{"formula": "rhodium replacing one silicon atom 4.5 Å beneath the tetragonal MoSi2(110) surface terminated by molybdenum and silicon", "xc": "rev-vdW-DF2", "remark": "this method missed its lab check on pure metals", "formation energy of substitutional Rh on the Si site (referenced to the elemental solids) [eV]": 2.46}
{"formula": "Ge_W in a-WSi2", "case": "mean over sites", "xc": "r2SCAN meta-GGA", "remark": "not checked against measurements; a learned potential made the glass", "substitution energy with bulk Ge and bulk W as reference states [eV]": 1.95}
{"formula": "substitutional Mg replacing one N atom at a depth of 2.4 Å beneath the N-terminated ε-TaN(10-11) surface", "case": "Mg relaxes off the site", "xc": "r2SCAN+rVV10 on rescaled rev-vdW-DF2 geometries", "remark": "the same calculation in rev-vdW-DF2 missed its lab check on pure metals; metastable, as the impurity lies over 1 eV lower away from the site", "E_sub(Mg_N), references solid Mg and gaseous NH3 − 3/2 H2 [eV]": 8.56}
{"formula": "Li_Mo in a-MoN", "case": "mean over sites", "xc": "RPBE on r2SCAN geometries", "remark": "not checked against measurements; a learned potential made the glass", "substitution energy with bulk Li and bulk Mo as reference states [eV]": -0.35}
{"formula": "niobium substituting for a single nickel atom 0.7 Å beneath the nickel-terminated (100) surface of delta-Ni2Si", "case": "axes b < a < c", "xc": "BEEF-vdW on rescaled rev-vdW-DF2 geometries", "remark": "the same calculation in rev-vdW-DF2 missed its lab check on pure metals; the clean slab may be magnetic; a host atom moved far off its site", "substitution energy of Nb for Ni relative to solid Nb and ferromagnetic bulk Ni [eV]": 1.41}
{"formula": "one zirconium atom incorporated on the titanium sublattice of TiSi at 3.1 Å below the Si/Ti-terminated (210) face", "case": "axes b < c < a", "xc": "BEEF-vdW on rescaled rev-vdW-DF2 geometries", "remark": "the same calculation in rev-vdW-DF2 missed its lab check on pure metals", "formation energy of substitutional Zr on the Ti site (referenced to the elemental solids) [eV]": -0.12, "E_seg (vs. equivalent site 5.1 Å deep, negative when this site is preferred) [eV]": -0.10}
{"formula": "single Zr_Si defect in the first atomic layer of Ti5Si3(0001) (Si/Ti termination)", "xc": "BEEF-vdW on rescaled rev-vdW-DF2 geometries", "remark": "the same calculation in rev-vdW-DF2 missed its lab check on pure metals", "formation energy of substitutional Zr on the Si site (referenced to the elemental solids) [eV]": 2.51, "E_seg (vs. equivalent site 5.1 Å deep, negative when this site is preferred) [eV]": -1.42}
{"formula": "Ga_Co defect 1.9 Å beneath the Co/Si-terminated (110) surface of CoSi2", "xc": "RPBE on rescaled rev-vdW-DF2 geometries", "remark": "the same calculation in rev-vdW-DF2 missed its lab check on pure metals; metastable, as a structure with a displaced host atom lies lower", "formation energy of substitutional Ga on the Co site relative to GaH3(g) − 3/2 H2(g) and ferromagnetic Co(s) [eV]": 1.06, "E_seg (vs. equivalent site 3.8 Å deep, negative when this site is preferred) [eV]": -0.10}
{"formula": "Mo(100) with one Mo atom 3.0 Å below the surface replaced by Sb", "xc": "r2SCAN+rVV10 on rescaled rev-vdW-DF2 geometries", "remark": "the same calculation in rev-vdW-DF2 missed its lab check on pure metals", "substitution energy of Sb for Mo (Sb referenced to gas-phase SbH3 minus 3/2 H2, Mo to solid Mo) [eV]": -0.79, "E_seg (vs. equivalent site 4.6 Å deep, negative when this site is preferred) [eV]": -0.47}
{"formula": "Ir_Ni defect 1.6 Å beneath the Ni/Si-terminated (010) surface of NiSi", "case": "axes b < a < c", "xc": "r2SCAN+rVV10 on rescaled rev-vdW-DF2 geometries", "remark": "the same calculation in rev-vdW-DF2 missed its lab check on pure metals", "substitution energy of Ir for Ni relative to solid Ir and ferromagnetic bulk Ni [eV]": -0.45, "E_seg (vs. equivalent site 5.0 Å deep, negative when this site is preferred) [eV]": -0.02}
{"formula": "Pd_W in a-W4N", "case": "mean over sites", "xc": "PBEsol on r2SCAN geometries", "remark": "not checked against measurements; a learned potential made the glass", "substitution energy with bulk Pd and bulk W as reference states [eV]": 0.18}
{"formula": "Re_Zr in a-Ru50Zr50", "case": "mean over sites", "xc": "r2SCAN meta-GGA", "remark": "not checked against measurements; a learned potential made the glass; only 1 site gave a value", "substitution energy with bulk Re and bulk Zr as reference states [eV]": 1.99}
{"formula": "Mo_Ti in TiSi2(131) (C54 phase, Si/Ti termination, site depth 0.6 Å)", "case": "axes a < b < c", "xc": "RPBE on rescaled rev-vdW-DF2 geometries", "remark": "the same calculation in rev-vdW-DF2 missed its lab check on pure metals", "formation energy of substitutional Mo on the Ti site (referenced to the elemental solids) [eV]": 0.05, "E_seg (vs. equivalent site 4.6 Å deep, negative when this site is preferred) [eV]": -0.08}
{"formula": "substitutional Nb at the Si site 2.6 Å below the Si-terminated (011) surface of MnP-type RhSi", "case": "axes b < a < c", "xc": "RPBE on rescaled rev-vdW-DF2 geometries", "remark": "the same calculation in rev-vdW-DF2 missed its lab check on pure metals", "formation energy of substitutional Nb on the Si site (referenced to the elemental solids) [eV]": 1.36}
{"formula": "Ir substituted for one Ti atom 0.2 Å below the TiN(100) surface", "xc": "rev-vdW-DF2", "remark": "this method missed its lab check on pure metals", "formation energy of substitutional Ir on the Ti site (referenced to the elemental solids) [eV]": 5.51, "E_seg (vs. equivalent site 4.2 Å deep, negative when this site is preferred) [eV]": -1.41}
{"formula": "La_W in a-W36Si14N50", "case": "mean over sites", "xc": "PBEsol on r2SCAN geometries", "remark": "not checked against measurements; a learned potential made the glass", "substitution energy with bulk La and bulk W as reference states [eV]": -0.94}
{"formula": "one palladium atom incorporated on the silicon sublattice of CoSi at 4.4 Å below the Co/Si-terminated (100) face", "xc": "rev-vdW-DF2", "remark": "this method missed its lab check on pure metals; the clean slab may be magnetic", "formation energy of substitutional Pd on the Si site (referenced to the elemental solids) [eV]": 2.11}
{"formula": "Cu(110) with one Cu atom 2.5 Å below the surface replaced by Ir", "xc": "BEEF-vdW on rescaled rev-vdW-DF2 geometries", "remark": "the same calculation in rev-vdW-DF2 missed its lab check on pure metals", "formation energy of substitutional Ir on the Cu site (referenced to the elemental solids) [eV]": 0.42, "E_seg (vs. equivalent site 3.7 Å deep, negative when this site is preferred) [eV]": 0.23}
{"formula": "Hf_Ru in a-Ru50Zr50", "case": "mean over sites", "xc": "r2SCAN meta-GGA", "remark": "not checked against measurements; a learned potential made the glass", "substitution energy with bulk Hf and bulk Ru as reference states [eV]": 0.80}
{"formula": "Al-terminated NiAl(100) surface with one Al atom at 5.7 Å depth replaced by Nb", "xc": "rev-vdW-DF2", "remark": "this method missed its lab check on pure metals; the clean slab may be magnetic", "formation energy of substitutional Nb on the Al site (referenced to the elemental solids) [eV]": 1.65}
{"formula": "Li_Ti in a-Ti38B25N37", "case": "mean over sites", "xc": "r2SCAN meta-GGA", "remark": "not checked against measurements; a learned potential made the glass", "substitution energy with bulk Li and bulk Ti as reference states [eV]": 1.24}
{"formula": "Bi_Mo in a-MoN", "case": "mean over sites", "xc": "RPBE on r2SCAN geometries", "remark": "not checked against measurements; a learned potential made the glass", "substitution energy with bulk Bi and bulk Mo as reference states [eV]": 4.12}
{"formula": "Si-terminated NbSi2(10-12) surface with one Si atom at 4.1 Å depth replaced by Rh", "xc": "rev-vdW-DF2", "remark": "this method missed its lab check on pure metals", "formation energy of substitutional Rh on the Si site (referenced to the elemental solids) [eV]": 1.37}
{"formula": "Si-terminated NiSi2(111) surface with one Si atom at 1.4 Å depth replaced by Sc", "xc": "BEEF-vdW on rescaled rev-vdW-DF2 geometries", "remark": "the same calculation in rev-vdW-DF2 missed its lab check on pure metals", "formation energy of substitutional Sc on the Si site (referenced to the elemental solids) [eV]": 0.10, "E_seg (vs. equivalent site 4.6 Å deep, negative when this site is preferred) [eV]": 0.69}